Compound; Symmetry; Theory; ΔEf [eV per atom]
Sr3Te2O9; P63/mmc; DFT (r2SCAN); -2.14
S1 Sc2 Si1; Cmcm; DFT (r2SCAN); -1.50
In2 S4 Y1; R-3m; r2SCAN+rVV10; -1.20
TaPd9Sn2; P4/mmm; DFT (r2SCAN); -0.50
Sr26MnO27; Fm-3m; r2SCAN0; -2.91
η-Hf3N2; R-3m; r2SCAN+rVV10; -1.68
Co1 Cu1 Ni6; R-3m; DFT (r2SCAN); 0.02
Zr5TiN6; Cmcm; DFT (r2SCAN); -1.91
Bi7PtSb24S48; P1; r2SCAN+rVV10; -0.31
MAX-phase Cr2GaN; -; DFT (r2SCAN); -0.46
Rh2VTe2; Pbam; r2SCAN+rVV10; -0.37
BiSc23Al40O96; C222; DFT (r2SCAN); -3.44